Simulation summary

With r2SCAN, we obtain for Zr2NbRu5Si2 (space group P4/mbm) a shear modulus of elasticity of 98.4 GPa, a Young modulus of 258 GPa, a Poisson's ratio ν of 0.31, a crystallographic density Dx of 8.99 g/cc, a B of 230 GPa and an A^U of 0.73.
Calculations on Sr2Au5Ge3 (space group Ibam, no. 72) with r2SCAN yield a ΔHf of -0.52 eV per atom.